Computed values

compound; space group; theory; remark; heat of formation [eV atom⁻¹]
WSi; Cmmm; DFT (PBEsol); -; 0.1
TiVSi2; P21/m; SCAN; doubtful: it includes the strain energy of another functional's geometry; -0.6
PtHfS2Se2; P2/m; optB88-vdW; -; -1.0
TaSiC2; P3m1; DFT (PBEsol); -; 0.1
CrTaN2; P-6; LAK; doubtful: it includes the strain energy of another functional's geometry; -0.6
Ni3Li2O3F2; I4/mmm; PBE+U; -; -2.0
SnTl2Se3; P-1; PET-OMAD-S (machine-learned potential); -; -0.3
Pb2Nb3Ta3; R32; DFT-LDA; doubtful: it includes the strain energy of another functional's geometry; 0.1